Formula; System; Method; Remark; Result
SiO2 on Si0.75Ge0.25(110) strained to Si; Si dangling bond (backed by three Si, a centre of the Pb family) near the interface, 0.7 Å into the Si0.75Ge0.25 from interface 2, total charge +1, reaction: Si-H + H in a bond of the channel → bare Si + H2; r2SCAN + harmonic transition-state theory; "one path at one site in one model; the H2 is bound to the site; only H's modes are counted; no tunnelling; the same calculation in HSE06 missed its lab check"; "ratio of forward rate constants for H and D, k_f(H)/k_f(D), at 125 °C 2.2; ratio of forward rate constants for H and D, k_f(H)/k_f(D), at 400 °C 1.7; H/D KIE for the reverse step at 125 °C 2.2; H/D KIE for the reverse step at 400 °C 1.9"
Si dangling bond (backed by two Si and one O) near the interface of SiO2 on Si(001) (model 3); 0.7 Å into the Si from interface 2, total charge 0, reaction: Si• + H2 → Si-H + H; r2SCAN + harmonic transition-state theory; "one path at one site in one model; the released atom ends up bonded, not free; only H's modes are counted; no tunnelling; the same calculation in HSE06 missed its lab check"; "ratio of forward rate constants for H and D, k_f(H)/k_f(D), at 125 °C 4.7; ratio of forward rate constants for H and D, k_f(H)/k_f(D), at 400 °C 2.9; H/D KIE for the reverse step at 125 °C 3.7; H/D KIE for the reverse step at 400 °C 2.2"
near-interfacial regular In-O bond in model 2 of the amorphous SiO2/InGaZnO4 stack, both layers being amorphous; 0.4 Å into the amorphous SiO2 from interface 1, total charge 0, reaction: In-O + HF → In-F + H-O; r2SCAN + harmonic transition-state theory; "one path at one site in one model; the bonds that change differ from those named; only H's modes are counted, with one too many at the saddle; no tunnelling; not checked against measurements"; "ratio of forward rate constants for H and D, k_f(H)/k_f(D), at 125 °C 0.9; ratio of forward rate constants for H and D, k_f(H)/k_f(D), at 400 °C 1.0"
regular O site near the interface between amorphous InGaZn4O7 and amorphous HfO2 on top of it; 5.5 Å into the amorphous HfO2 from interface 2, total charge +1, reaction: among the atoms of O-H, a step that breaks O-H, O-Hf, Hf-H and Hf-O and forms Ga-O, O-Hf, O-Hf, Hf-O, Hf-O, Hf-O and O-H; r2SCAN + harmonic transition-state theory; "one path at one site in one model; a more direct path may be much lower; only H's modes are counted, with one too many at the saddle; no tunnelling; not checked against measurements"; "ratio of forward rate constants for H and D, k_f(H)/k_f(D), at 125 °C 0.9; ratio of forward rate constants for H and D, k_f(H)/k_f(D), at 400 °C 0.9; H/D KIE for the reverse step at 125 °C 1.1; H/D KIE for the reverse step at 400 °C 1.1"